Task: estimate the r²SCAN result for a substitutional Bi impurity at the Ni site in spinel Ni2GeO4 (1 out of 8).
Answer: total spin moment ms of the cell 13 μ_B and largest local magnetic moment (spin contribution) 1.656 μ_B

Task: estimate the PBEsol result for a substitutional Ru impurity at the Mn site (site 2 of 2) in γ-MnP4 (1 out of 8).
Answer: total spin moment ms of the cell 1 μ_B and largest local magnetic moment (spin contribution) 0.574 μ_B

Task: estimate the rev-vdW-DF2 result for a substitutional Ga impurity at the Mg site (site 2 of 2) in β-MgMoO4 (space group C2/m) (25% Ga substitution).
Answer: total spin moment ms of the cell 1 μ_B and largest local magnetic moment (spin contribution) 0.237 μ_B

Task: estimate the HSE06 result for a substitutional Bi impurity at the Sr site in K2NiF4-type Sr2VO4 (1 out of 10).
Answer: total spin moment ms of the cell 6 μ_B and largest local magnetic moment (spin contribution) 1.389 μ_B

Task: estimate the r²SCAN result for Hf substituting for Zn in chalcopyrite ZnSiAs2 (space group I-42d) (10% Hf).
Answer: total spin moment ms of the cell 1.999 μ_B and largest local magnetic moment (spin contribution) 0.808 μ_B

Task: estimate the PBEsol result for a substitutional Si impurity at the O site in γ-Mg2GeO4 (1 out of 32).
Answer: total spin moment ms of the cell 2 μ_B and largest local magnetic moment (spin contribution) 0.546 μ_B

Q: What does vdW-DF-cx give for Ir substituting for Si in SiO2 (space group P6322) (1 in 12)?
A: The total spin moment ms of the cell is 1 μ_B and the largest local magnetic moment (spin contribution) is 0.597 μ_B.

Task: estimate the HSE06 result for a substitutional Bi impurity at the S site (site 1 of 5) in a sheet of TiSn4S5Se5 (1 out of 10) (remark: doubtful).
Answer: total spin moment ms of the cell 0.000 μ_B and largest local magnetic moment (spin contribution) 0.000 μ_B